Compound	Space group	System	Theory	Remark	Result
tetragonal BaO2	I4/mmm	Gd substituting for Ba, 1 in 8	PBEsol	-	calculated widest gap near the Fermi level 1.694 eV; calculated gap between filled and empty levels 0.930 eV
AlHLiO5P	P-1	Si_{Al} defect (site 1 of 2), substitution level 1/4	DD-RSH-CAM	-	calculated widest gap near the Fermi level 6.170 eV; calculated gap between filled and empty levels 3.120 eV; net spin moment of the cell 1 μB; largest spin moment on one atom 0.343 μB
Ga3In3PSb5	Cm	B_{Ga} defect (site 1 of 3), B doping level: 11.1%	r2SCANh	doubtful: differences from other cells or methods may come from unequal k-meshes, smearings or other settings	calculated widest gap near the Fermi level 0.689 eV; calculated gap between filled and empty levels 0.689 eV
TiBrI2	Amm2	-	M05	-	calculated widest gap near the Fermi level 2.192 eV; calculated gap between filled and empty levels 2.192 eV
H4IN phase III	-	S_{I} defect, substitution level 1/8	DD-r2SCANH	doubtful	calculated widest gap near the Fermi level 3.772 eV
ordered MgGa1.5Al0.5O4	R3m	-	LDA	-	calculated widest gap near the Fermi level 3.093 eV; calculated gap between filled and empty levels 3.093 eV
ordered BaSe1.5S0.5	P1	P_{Se} defect (site 2 of 3), substitution level 1/18	HSE06	-	calculated widest gap near the Fermi level 1.248 eV; calculated gap between filled and empty levels 1.248 eV; net spin moment of the cell 1 μB; largest spin moment on one atom 0.305 μB
Cl2IK	R-3m	Se_{I} defect, substitution level 1/7	PBEsol	-	calculated widest gap near the Fermi level 1.372 eV; calculated gap between filled and empty levels 0.000 eV